Ca2ZnCu11Ge4 in I4/mmm by DFT (r2SCAN) => volume per atom 15 Å³ per atom
C2ScSe2Y3 in P3m1, (11-20) facet, 9.1 Å thin film by hybrid DFT (HSE06) => γ_surf 1.4 J m-2
BaBi3 intermetallic in Pm-3m by hybrid DFT (HSE06) (remark: doubtful) => DOS near E_F (about ±0.4 eV) 0.490 states/eV per atom
BaFeCoP2 in I-4m2 by DFT (r2SCAN) => lowest zone-centre optic mode frequency (negative when imaginary) 99.08 cm-1
Mg4IrCu3 intermetallic in P4/mmm, neutral Cu-on-Ir antisite, simulation box of 32 atoms by TPSS => DOS near E_F (about ±0.4 eV) 0.353 states/eV per atom
Cd2SnGeAs4 in I-4, (100) surface, 15.1 Å film by EV93 => valence band maximum below the vacuum level 4.4 eV
ordered Hf2Ga0.5Al0.5N in P-6m2, neutral Ga-on-Al antisite, simulation box of 32 atoms by DFT (r2SCAN) => mean outward displacement of first-shell atoms from the defect site -0.006 Å, maximum change in position of a host atom 0.016 Å
ordered NbSe1.5Te0.5 in P-6m2 by vdW-DF-cx => DOS near E_F (about ±0.4 eV) 0.805 states/eV per atom
Hf2TiV2Se10 (hafnium titanium vanadium selenide) in P-3m1 by HSE06+D3(BJ) => DOS near E_F (about ±0.4 eV) 0.222 states/eV per atom, spin polarization ratio near the Fermi energy 79.01 %, highest spin moment of any atom 1.402 μ_B
K2LiInAs2 (potassium lithium indium arsenide) in Cmce, (1 1 0) facet, 9.9 Å thin film by optPBE-vdW => valence band maximum below the vacuum level 3.7 eV
β-Hg in I4/mmm, neutral Hg interstitial, 32-atom cell by DFT (PBEsol) => maximum change in position of a host atom 0.803 Å
HfV6Ga6 intermetallic in Immm, neutral Ga monovacancy (13-fold site), 26-atom supercell, referenced to the pure elements by MACE-MPA-0 (machine-learned potential) => defect formation enthalpy ΔH_f 2.7 eV